Calculated properties

- V$_{2}$CSi (R$\bar{3}$m), substitutional N on the C site, x_N = 14.3%: GGA-PBEsol lattice constant a 2.872 Å, lattice constant c 18.90 Å, mean distance from the doped site to its 6 nearest neighbours 1.973 Å, change in volume per atom -0.081 %
- Al2NP (R-3m), Se substituting for P, 1 in 7: r²SCAN lattice constant a 3.195 Å, lattice constant c 16.33 Å, mean distance from the doped site to its 6 nearest neighbours 2.518 Å, change in volume per atom 1.978 %
- InGaPAs (Pmm2), substitutional Si on the P site, 1/8 substitution: GGA-PBEsol lattice constant a 4.048 Å, lattice constant b 4.080 Å, lattice constant c 5.818 Å, mean distance from the doped site to its 4 nearest neighbours 2.468 Å, change in volume per atom 0.396 %
- CuBiOTe (P4/nmm), substitutional N on the O site, x_N = 12.5%: r²SCAN lattice constant a 4.028 Å, lattice constant c 9.793 Å, mean distance from the doped site to its 4 nearest neighbours 2.278 Å, change in volume per atom 1.490 %
- ZrWO$_{5}$ (Cc): DFT-LDA lattice constant a 13.14 Å, lattice constant b 4.812 Å, lattice constant c 5.525 Å, density 7.117 g/cm³, mean distance to the nearest neighbour 1.859 Å, β of the conventional cell 108.5 °
- TaCo$_{2}$ (Fd$\bar{3}$m), substitutional Au on the Co site, 1/16 substitution: GGA-PBEsol lattice constant a 6.697 Å, mean distance from the doped site to its 6 nearest neighbours 2.465 Å, change in volume per atom 2.604 %
- In$_{4}$P$_{2}$AsSb (R3m), substitutional Mg on the In site (next to 3 P and 1 Sb), 1/16 substitution: GGA-PBE lattice constant a 4.338 Å, lattice constant c 43.27 Å, mean distance from the doped site to its 4 nearest neighbours 2.645 Å, change in volume per atom -0.831 %
- TaTi$_{7}$Si$_{8}$ (Pmmm), substitutional Nb on the Ti site (site 5 of 5), 1/14 substitution: GGA-PBEsol lattice constant a 3.566 Å, lattice constant b 7.578 Å, lattice constant c 8.515 Å, mean distance from the doped site to its 12 nearest neighbours 2.752 Å, change in volume per atom 0.595 %
- BaTiO3 (Pm-3m), Sn substituting for Ti, 1 in 8: DFT-LDA lattice constant a 3.958 Å, mean distance from the doped site to its 6 nearest neighbours 2.041 Å, change in volume per atom 1.457 %
- ε-indium(II) selenide, substitutional Bi on the Se site (site 2 of 2), 1/16 substitution: PBE+D3(BJ) lattice constant a 4.051 Å, lattice constant c 16.61 Å, mean distance from the doped site to its 3 nearest neighbours 2.868 Å, change in volume per atom 1.670 %
- zinc tin trioxide (R32), substitutional N on the O site (site 2 of 2), 1/24 substitution: GGA-PBE lattice constant a 5.355 Å, lattice constant c 14.40 Å, mean distance from the doped site to its 4 nearest neighbours 2.173 Å, change in volume per atom 0.221 %
- ordered ZnSe$_{0.25}$Te$_{0.75}$ (Amm2), substitutional Ga on the Zn site (next to 1 Se and 3 Te), x_Ga = 25%: GGA-PBEsol lattice constant a 4.247 Å, lattice constant b 8.656 Å, lattice constant c 12.07 Å, mean distance from the doped site to its 4 nearest neighbours 2.702 Å, change in volume per atom 4.486 %
- Ga3AlP4 (P1), Si substituting for P (site 4 of 4), 1 in 16: r²SCAN lattice constant a 3.859 Å, lattice constant b 6.701 Å, lattice constant c 6.702 Å, mean distance from the doped site to its 4 nearest neighbours 2.384 Å, change in volume per atom 0.654 %
- Ga$_{2}$InAsSb$_{2}$ (P3m1), substitutional Te on the Sb site (next to 1 Ga and 3 In), 1/8 substitution: GGA-PBEsol lattice constant a 4.329 Å, lattice constant c 10.68 Å, mean distance from the doped site to its 4 nearest neighbours 2.823 Å, change in volume per atom 1.119 %
- ordered Cd$_{0.4}$Zn$_{0.6}$O (R3m): GGA-PBE lattice constant a 3.382 Å, lattice constant c 42.54 Å
- ordered Ga$_{0.75}$Al$_{0.25}$As (Pmm2): GGA-PBEsol lattice constant a 4.023 Å, lattice constant b 8.045 Å, lattice constant c 5.688 Å
- SnSb$_{2}$Te$_{4}$, two-dimensional crystal: GGA-PBEsol lattice constant a 4.289 Å, height between the outermost atoms 11.00 Å
- MnFePtNi (P4mm), Cr substituting for Fe, 1 in 8: DFT-LDA lattice constant a 2.606 Å, lattice constant c 6.994 Å, mean distance from the doped site to its 12 nearest neighbours 2.539 Å, change in volume per atom 0.130 %
- HgAl$_{2}$S$_{4}$ (I4$_{1}$/amd): GGA-PBE lattice constant a 7.355 Å, lattice constant c 10.39 Å
- Mg$_{2}$SnSiN$_{4}$ (I$\bar{4}$), substitutional Bi on the Mg site (site 2 of 2), 1/8 substitution: GGA-PBE lattice constant a 4.849 Å, lattice constant c 8.829 Å, mean distance from the doped site to its 4 nearest neighbours 2.385 Å, change in volume per atom 4.014 %
- Cr3Si-type Ti$_{3}$Hg: GGA-PBE lattice constant a 5.195 Å [expt.: a = 5.187 Å (A15)]
- WMoS$_{2}$Se$_{2}$, two-dimensional crystal: r²SCAN lattice constant a 3.249 Å, lattice constant b 5.628 Å, height between the outermost atoms 3.216 Å
- lanthanum copper oxysulfide (P4/nmm): GGA-PBE lattice constant a 3.995 Å, lattice constant c 8.556 Å [expt.: a = 3.999, c = 8.53 Å (X-ray diffraction)]
- BaMg$_{2}$Bi$_{2}$ (P$\bar{3}$m1), substitutional Se on the Bi site, 1/12 substitution: GGA-PBEsol lattice constant a 4.842 Å, lattice constant c 8.103 Å, mean distance from the doped site to its 4 nearest neighbours 2.832 Å, change in volume per atom -1.161 %
- cubic perovskite caesium cadmium fluoride (Pm$\bar{3}$m), substitutional Al on the Cd site, x_Al = 14.3%: GGA-PBEsol lattice constant a 4.440 Å, mean distance from the doped site to its 6 nearest neighbours 1.859 Å, change in volume per atom -1.146 %
- 3C-SiC (F-43m), N substituting for C, 1 in 16: GGA-PBEsol lattice constant a 4.344 Å, mean distance from the doped site to its 4 nearest neighbours 1.905 Å, change in volume per atom -0.845 %
- B$_{2}$PN (P$\bar{4}$m2), substitutional S on the P site, x_S = 6.25%: GGA-PBE lattice constant a 2.913 Å, lattice constant c 4.134 Å, mean distance from the doped site to its 4 nearest neighbours 1.919 Å, change in volume per atom -0.112 %
- MgCd$_{2}$ZnSe$_{4}$ (P1), substitutional Bi on the Cd site (site 2 of 2), 1/8 substitution: GGA-PBEsol lattice constant a 4.214 Å, lattice constant b 7.354 Å, lattice constant c 7.272 Å, mean distance from the doped site to its 4 nearest neighbours 2.868 Å, change in volume per atom 1.698 %
- niobium disilicide (P3$_{2}$12): GGA-PBE lattice constant a 4.811 Å, lattice constant c 6.609 Å
- zinc silicon nitride (P3m1): GGA-PBEsol lattice constant a 3.041 Å, lattice constant c 5.206 Å, density 4.839 g/cm³, mean distance to the nearest neighbour 1.779 Å, shortest distance between two atoms 1.653 Å
- PtPdSi2 (Pmn21): r²SCAN lattice constant a 3.563 Å, lattice constant b 5.578 Å, lattice constant c 6.015 Å, density 9.934 g/cm³, mean distance to the nearest neighbour 2.424 Å, shortest distance between two atoms 2.412 Å
- Cu$_{3}$TeS$_{3}$Cl (Cm), substitutional O on the Cl site, biaxial ε$_{∥}$ = +0.5% on (11$\bar{2}$0), doping level 1/4: GGA-PBE lattice constant a 8.150 Å, lattice constant b 7.297 Å, lattice constant c 5.531 Å, mean distance from the doped site to its 3 nearest neighbours 1.915 Å, change in volume per atom -1.542 %